1. Sn2SSe [P4/mmm]: r2SCAN volume 25.8 Å³/atom
2. TaCu [P4/nmm]: PET-MAD-S 1.6 (machine-learned potential) volume 15.0 Å³/atom